Calculations on a surface Ru atom (bonded to H and 9 Ru, and to C of the adsorbate; level with the adsorbate-free surface's top heavy atom; one of 2 alike) beside the adsorbed product of the step ZnEt2 → ZnEt* + Et* on uncovered (0001) face of ruthenium (coverage 0.99 per nm²) with r2SCAN ΔSCF on r2SCAN+rVV10 geometries (remark: its lab check passed, but had no case like this; the product may have lower forms) yield a Ru 3d5/2 core-level binding energy relative to E_F (calibrated against one experimental peak) of 279.78 eV, a Ru 3d5/2 binding energy shift relative to the substrate peak of -0.21 eV, a Ru 3d5/2 XPS shift due to initial-state effects, measured from the substrate's own peak of -0.17 eV and a core-hole screening contribution to the Ru 3d5/2 BE shift relative to the substrate signal of -0.04 eV. With RPBE ΔSCF on r2SCAN+rVV10 geometries, we obtain for a surface Ru atom (bonded to 6 Al and 4 Ru, and to O of the adsorbate; 0.1 Å above the adsorbate-free surface's top heavy atom) beside intact adsorbed WOCl4 on pristine RuAl(110) (coverage 1.00 per nm²) (remark: its lab check passed, but had no case like this; its calibration, in a metal, may not carry over; at best metastable, as a reacted form is lower) a Ru 3d5/2 core-level binding energy relative to E_F (calibrated against one experimental peak) of 278.72 eV.